Simulation summary

With r2SCAN+rVV10, we obtain for an orthorhombic LiGe$_3$Te$_4$(010) slab (space group Cmmm) a surface energy of 0.31 J/m^2.
With r²SCAN, we obtain for a triclinic Ag$_2$HgGeTe$_2$S$_2$(100) slab (space group P1) a surface energy of 0.22 J/m^2.
With r²SCAN, we obtain for a cubic RhIr$_7$(111) slab (space group Fm-3m) a surface energy of 2.52 J/m^2.
With r²SCAN, we obtain for a hexagonal ScMgNi(11-20) slab (space group P-62m) (spin-unpolarized) a surface energy of 1.18 J/m^2.
Calculations on the (210) surface of HgSc16Ge7Se32 (space group P-43m) with r²SCAN yield a surface energy of 0.54 J/m^2.
With r²SCAN, we obtain for the (01-12) surface of Ho2TeS2 (space group P-3m1) a surface energy of 0.55 J/m^2.
With r2SCAN+rVV10, we obtain for a rhombohedral AgNb$_4$S$_8$(0001) slab (space group R3m) a surface energy of 0.21 J/m^2.
Calculations on a tetragonal Nb$_2$Ga$_3$Al$_3$(101) slab (space group P-4m2) with r²SCAN yield a surface energy of 1.81 J/m^2.
Calculations on a monoclinic Ga$_7$Al$_{24}$CrN$_{32}$(100) slab (space group Cm) with r²SCAN yield a surface energy of 2.12 J/m^2.
Calculations on a cubic Ti$_3$InC$_4$(111) slab (space group Pm-3m) with r²SCAN yield a surface energy of 1.06 J/m^2.
Calculations on a tetragonal Cu$_3$GeSe$_4$(102) slab (space group I-42m) with r²SCAN yield a surface energy of 0.48 J/m^2.
With r²SCAN, we obtain for a tetragonal Ga$_{15}$SbTe$_8$Se$_{32}$(110) slab (space group I-4) a surface energy of 0.21 J/m^2.
Calculations on a cubic Sc$_6$Ru$_7$Al$_{16}$(110) slab (space group Fm-3m) with r2SCAN+rVV10 yield a surface energy of 2.00 J/m^2.
Calculations on a tetragonal GeSi$_3$(211) slab (space group P-4m2) with r²SCAN yield a surface energy of 1.40 J/m^2.
With r²SCAN, we obtain for a monoclinic HfTi$_5$C$_3$(11-1) slab (space group C2/m) a surface energy of 2.65 J/m^2.
With r2SCAN+rVV10, we obtain for a cubic Sc$_2$OsZn(111) slab (space group Fm-3m) a surface energy of 1.86 J/m^2.